Simulation summary

Crystal & Symmetry & System & Theory & Remark & Result \\
\hline
NbNiB$_{2}$ & Pnma & (001) face, film thickness 8.1 Å & DFT (r2SCAN) & - & workfunction 4.76 eV \\
FeCo$_{4}$Ni$_{8}$ & C2/m & (100) face, film thickness 11.7 Å & BEEF-vdW & - & net magnetic moment μ 1.14 μ_B/atom \\
Li2BaSiTe4 & I-42m & (100) surface, 3.7 Å film & SOGGA & - & electron affinity (EA) 3.57 eV \\
MgTa$_{3}$Fe$_{8}$ & P3m1 & neutral Fe vacancy defect ($\mathrm{v_{Fe}}$) (site 4 of 4), supercell size: 36 atoms & DFT-PBEsol & doubtful: the cells may be in different spin or electronic states, so their differences needn't come from the stated change & mean density of states in a window of roughly ±0.4 eV centred on E$_{F}$ 1.082 states/eV per atom; electron spin polarization in an energy window around E$_{F}$ 0.55 %; net spin magnetic moment per cell 3.787 μ_B; max. atomic spin moment m$_{s}$ 1.387 μ_B \\